* orthorhombic Cs₄Pb₂Cl₄I₃Br (Amm2, No. 38): PET-MAD-S 1.6 (machine-learned potential) average volume per atom 43.6 Å^3/atom